With r2SCAN, we obtain for tetragonal ScPt₅Sb in P4/mmm (+1.2% [100] uniaxial strain) a N(E) within ~0.2 eV of EF of 0.149 states/eV per atom, a strain-induced change in total energy of 1.194 meV atom⁻¹ and a σ (uniaxial, tension positive) of 1.875 GPa.